Simulation summary

When the gas-phase electron-impact dissociative ionization e + MnBr₂ → MnBr⁺ + Br + 2e is calculated with B2GP-PLYP-D3(BJ)//ωB97X-D3(BJ) (remark: not checked against measurements), the thermochemical threshold Eth(0 K) is 11.64 eV.
We ran r2SCAN-D4//ωB97X-D3(BJ) on the gas-phase ion-pair formation e⁻ + BMe2(OiPr) → BMe(OiPr)⁺ + CH3⁻ + e⁻ (remark: not checked against measurements) and found that its thermochemical threshold Eth(0 K) is 9.70 eV.